DFT results

Mg3H4O5 [No. 164]; rev-vdW-DF2; reciprocal of the direction-averaged inverse hole effective mass 1.246 m_e